Task: estimate the r2SCAN+rVV10 result for the etch step (*O)3SiF + FNO(g) → (*O)2SiF2 + *ONO (FNO breaking the Si-O back bond) on amorphous SiO2 with 4.1 F per nm² (at the Si that starts bonded to F at 1.56, O at 1.61, O at 1.62 and O at 1.64 Å, whose 1.64 Å bond breaks, 1.45 nm² cell) (remark: one patch of a glass that a learned potential made; one site of one small amorphous model; the surface is metastable, as it has a lower form; so low a frequency is only rough).
Answer: lower bound on the transition state's imaginary frequency 95 cm-1

Q: What does r2SCAN+rVV10 give for the etch step *InF3 + *O + HF(g) + H2O(g) → *InF3-F + *O-H + H2O(g) (HF splitting its H-F bond over InF3 and O, with H2O as the proton's relay) on fluorinated bixbyite In2O3(111) (F: 10.1 nm⁻²) (at a site with one In that starts bonded to O at 2.09, O at 2.17, O at 2.29, F at 2.11, F at 2.16 and F at 2.24 Å, 1.78 nm² cell) (remark: the surface has many forms, and lower ones may exist; so low a frequency is only rough)?
A: The lower bound on the transition state's imaginary frequency is 150 cm-1.

Task: estimate the r2SCAN+rVV10 result for the etch step *Ga + *OH + HF(g) + NH3(g) → *Ga-F + H2O(g) + NH3(g) (HF turning OH into H2O, with NH3 as the proton's relay) on GaAs(110) with Ga–OH and As–H termination, one ligand per top-layer atom (1.35 nm² cell) (remark: the surface is metastable, as it has a lower form).
Answer: lower bound on the transition state's imaginary frequency 72 cm-1

Q: What does r2SCAN+rVV10 give for the etch step (*Ge)(*GeH)GeF2 + HF(g) + HF(g) → (*Ge)GeF3 + *GeH2 + HF(g) (HF breaking the Ge-Ge chain bond, with a second HF as the proton's relay; once the site has reacted with 1 HF) on H-Ge(110) surface with each top Ge atom singly terminated (1.36 nm² cell)?
A: The lower bound on the transition state's imaginary frequency is 1048 cm-1.

Task: estimate the r2SCAN+rVV10 result for the reaction O-H* + Si2Cl6 → O-Si(SiCl3)Cl2* + HCl (first ligand exchange; SiCl3 = trichlorosilyl) on α-Al2O3(0001) bearing 5.1 terminal OH and 5.1 bridging OH per nm² (hydroxylated) (1.37 nm² cell) (remark: so low a frequency is only rough).
Answer: lower bound on the transition state's imaginary frequency 87 cm-1

Task: estimate the r2SCAN+rVV10 result for the etch step (*Si)2(*SiF)SiF + Cl2(g) → (*Si)2SiClF + *SiClF (Cl2 breaking the Si-Si dimer bond) on F-Si(100) surface (2×1, 1 F on each dimer atom) (1.18 nm² cell) (remark: so low a frequency is only rough).
Answer: lower bound on the transition state's imaginary frequency 94 cm-1

Task: estimate the r2SCAN+rVV10 result for the etch step CCl4(g) → CCl3 (near the surface, with no covalent bond to it) + Cl (on 1 Sn), where the CCl3 is held as a cation (CCl4 breaking its C-Cl bond) on rutile-structured SnO2 (110) surface without adsorbates (1.29 nm² cell) (remark: sensitive to the slab's thickness; so low a frequency is only rough).
Answer: lower bound on the transition state's imaginary frequency 22 cm-1